First-principles data

## ilmenite-type TlSbO3
vdW-DF-cx results
computed direct band gap: 2.53 eV

## CdHg2Se3 in Cc, No. 9
HSE06 results
computed direct band gap: 0.37 eV
computed band gap with SOC: 0.25 eV

## La2ZnO4 in Cmce
HSE06 results
computed direct band gap: 3.28 eV

## α-AlAsO4
HSE06 results
computed direct band gap: 6.40 eV